Within r²SCAN, the neutral point defect V_O in Sr6YRh(BO3)6 in R-3 (at (0.04, 0.16, 0.39), Wyckoff 18f, μ_O at the O-rich limit) is found to have a formation energy of 4.5 eV. A neutral F vacancy in rhombohedral YOF in R-3m (F-rich) was studied in r²SCAN, where its formation energy equals 6.8 eV.